Q: What does r²SCAN give for a Ga atom (bonded to 4 O; 3.12 Å from the defect) at interstitial H (charge -1; as a hydroxyl; nearest metals In at 2.6 Å, Zn at 2.6 Å, Ga at 3.0 Å, Ga at 3.0 Å and Ga at 3.1 Å) in a-InGaZnO4 (low density, 5.24 g/cc) (remark: not checked against measurements; a learned potential made the glass; metals trap two of the electrons, and in HSE06 such forms are almost never as stable as charge +1; without the cell's charged background, about 0.2 eV higher per unit of positive charge; with the core hole its sign may differ)?
A: The ΔEB(Ga 1s, initial state) with respect to the pristine-film Ga average is -0.04 eV and the Ga 1s binding energy shift without final-state effects, relative to the same atom in the absence of the defect is 0.04 eV.